Simulation summary

We ran optB86b-vdW on Bi2O2Sr5 in No. 123 and found that its volume is 28.7 Å3/atom.
When Hg3Zn5S8 in P3m1 is calculated with r²SCAN, the volume is 21.8 Å3/atom.
When Al4Ge3Mn4Si in No. 107 is calculated with HSE, the computed band gap is 0.00 eV.
We ran DFT-LDA on SnTe4Zr in No. 82 (remark: doubtful: it includes the strain energy of another functional's geometry) and found that its ΔEf is -0.16 eV atom⁻¹.
When ordered ZnS0.75Te0.25 in No. 160 is calculated with Stillinger-Weber (force field) (remark: without LO-TO splitting), the highest phonon wavenumber at q = 0 (without LO–TO splitting) is 449 cm^-1.
We ran MACE-MPA-0 (machine-learned potential) on AuLaPdTi2 in No. 107 and found that its ΔEf is -0.37 eV atom⁻¹.
When GaLiSTe in No. 9 is calculated with r²SCAN0, the computed Eg^dir is 3.993 eV.
We ran GGA-PBEsol on Ga2TaV in No. 6 (remark: doubtful: the cell and its end members may not have kept one structure) and found that its mixing enthalpy with respect to Cmcm TaGa and Cmcm VGa is 84.09 meV/atom.